First-principles data

low-density a-InGaZnO4 model with ρ = 5.53 g·cm⁻³, O atom (neighbours Ga at 1.80 Å (which has 4 O), Zn at 1.94 Å (4 O), In at 2.22 Å (6 O); 2.55 Å from the defect) at an O vacancy holding two H (charge +1; as two H on metals; the missing O was bonded to 2 In, 1 Ga and 1 Zn; nearest metals Ga at 1.7 Å, Zn at 2.0 Å, In at 2.6 Å, In at 2.9 Å and Ga at 3.1 Å) / LAK on r2SCAN geometries (remark: a learned potential made the glass; the structure isn't a minimum in HSE06; this form is never the stable one in HSE06) / ¹⁷O a_iso -21.8 MHz / ¹⁷O HFC tensor principal value of least magnitude -14.0 MHz / principal ¹⁷O hyperfine coupling constant of intermediate magnitude -14.1 MHz / ¹⁷O HFC tensor principal value of greatest magnitude -37.4 MHz
(101) face of alpha-cristobalite SiO2 carrying 4.9 hydroxyls per square nanometre as single silanols, surface O atom (bonded to H and Si, and to Hf of the adsorbate; 0.1 Å above the adsorbate-free surface's top heavy atom) beside the adsorbed product of the step Si-O-H* + HfCl4 → Si-O-HfCl3* + HCl (earlier: SiCl4 binds at O-H and loses Cl as HCl, then H2O replaces the grafted group's Cl with OH, releasing HCl (three times)), adsorption density 0.61 nm⁻² / r2SCAN+rVV10 (remark: the product may have lower forms) / length of the O–H bond 0.97 Å / length of the O–Si bond 1.67 Å / interatomic distance of the O-Hf bond (substrate to adsorbate) 2.31 Å
oxygen vacancy near the a-HfO2/a-In3GaZn2O8 interface, d = 6.4 Å from interface 1 into a-In3GaZn2O8, first shell 1 Ga / 2 In / 1 Zn, EF = EV (a-In3GaZn2O8), μ ref. O2 molecule / HSE06 (remark: one site in one model; not converged with the cell's size; not checked against measurements) / formation energy, charge state +1 1.51 eV
gas-phase reaction HfI4 + cyclo[OSiH2OSiH2OSiH2OSiH2] → Hf(OSiH2OSiH2OSiH2OSiH2I)I3, second reactant: a molecular model of a siloxane ring of four Si; surface modeled: silica / ωB97X-D3(BJ) (remark: the new group bends back onto the metal, which a surface may not allow; the bond is only partly broken in the product) / Hf···I separation in the product after cleavage of this bond 3.11 Å / MBO of the broken Hf–I bond in the product 0.32 / length of the newly formed Hf–O bond in the product 1.94 Å / MBO(Hf–O) for the new bond in the product 1.05 / length of the newly formed Si–I bond in the product 2.42 Å / MBO(Si–I) for the new bond in the product 1.09